## orthorhombic TiTaAl4 (space group Imma)
MACE-MPA-0 (machine-learned potential) results
shear modulus (Hill average): 73.71 GPa
Young's modulus (Hill average): 188.4 GPa
Poisson's ratio (Hill average): 0.278
longitudinal speed of sound in a polycrystal: 6.393 km/s
transverse speed of sound in a polycrystal: 3.545 km/s
elastic Debye temperature: 467.6 K

## Ti2GeO6 (space group C2)
DFT (PBE) results
shear modulus (Hill average): 15.23 GPa
Young's modulus (Hill average): 32.97 GPa
Poisson's ratio (Hill average): 0.082
longitudinal speed of sound in a polycrystal: 3.490 km/s
transverse speed of sound in a polycrystal: 2.355 km/s